DFT results

Q: What does rSCAN give for SnTiPtSe6 (P-31m) (remark: doubtful: it includes the strain energy of another functional's geometry)?
A: The energy relative to the P312 order is -41.27 meV/atom.

Task: estimate the WC result for CuLiNaF6 (P-31c, trigonal) (remark: doubtful: it includes the strain energy of another functional's geometry).
Answer: energy relative to the P312 order -1.383 meV/atom

Q: What does r²SCAN give for LaSnSbO6 (P-31c)?
A: The energy relative to the P312 order is -0.334 meV/atom.

Q: What does PBEsol give for YZrSbO6 (P-31c)?
A: The energy relative to the P312 order is -2.347 meV/atom.

Task: estimate the PBEsol result for CuSrO6I (P-31m, trigonal).
Answer: energy relative to the P312 order 336.3 meV/atom

Q: What does PET-MAD-S 1.6 (machine-learned potential) give for WTiZrTe6 (P-31c, trigonal) (remark: doubtful: it includes the strain energy of another functional's geometry)?
A: The energy relative to the P312 order is -1.463 meV/atom.

Q: What does r²SCAN give for PtLaSbO6 (P-31c, trigonal)?
A: The energy relative to the P312 order is -0.104 meV/atom.

Q: What does revPBE0 give for HfSnPtS6 (P-31m) (remark: doubtful: it includes the strain energy of another functional's geometry)?
A: The energy relative to the P312 order is -42.65 meV/atom.